First-principles data

| Compound | Space group | System | Method | Near-Fermi-level density of states (DOS, window half-width ≈ 0.4 eV) [states/eV per atom] |
|---|---|---|---|---|
| Nb2CuSn | P4/mmm | neutral Nb vacancy, 32-atom cell | optPBE-vdW | 0.576 |
| Al2GaPN2 | C2 | - | rMS-RPBEl | 0.106 |